Calculated properties

compound & case & theory & remark & result \\
\hline
dicobalt hexacarbonyl tert-butylacetylene adsorbed on amorphous SiO2 with 4.1 Si-CH3 per nm² & associative (non-dissociative) adsorption at 0.69 nm⁻² & r2SCAN+rVV10 & one small patch, and a learned potential made the glass & net Bader charge of the adsorbate -0.01 e; E_vac(after adsorption) − E_vac(before adsorption) 0.43 eV \\
BCl3 on unpassivated, bare Mo(110) & associative (non-dissociative) adsorption at 0.89 nm⁻² & r2SCAN+rVV10 & at best metastable, as a reacted form is lower in r2SCAN+rVV10 & net Bader charge of the adsorbate -0.94 e; adsorbate-induced work function change -0.26 eV \\
CH3C(C)O adsorbed on Ru(0001) & - & rev-vdW-DF2 & - & net Bader charge of the adsorbate -0.82 e; adsorption-induced work function change at a coverage of one adsorbate per 1.02 nm² -0.34 eV; highest adsorbate normal-mode frequency (harmonic approximation) 3045 cm⁻¹ \\
CH2CNHCH2 on Rh(111) & - & rev-vdW-DF2 & - & net Bader charge of the adsorbate -0.22 e; adsorption-induced work function change at a coverage of one adsorbate per 1.01 nm² -0.97 eV; highest adsorbate normal-mode frequency (harmonic approximation) 3301 cm⁻¹ \\
HCOOH at the mono-H-terminated Si(111) surface, one H per topmost Si & associative (non-dissociative) adsorption at 0.87 nm⁻² & r2SCAN+rVV10 & - & net Bader charge of the adsorbate -0.02 e; E_vac(after adsorption) − E_vac(before adsorption) -0.15 eV \\